Calculated properties

Crystal; Space group; Functional; Energy relative to the composition-weighted average of Bi₂OS₂ and Sb₂OS₂ in their C2/m forms [meV/atom]
BiSbOS₂; Cm; r²SCAN; -2.786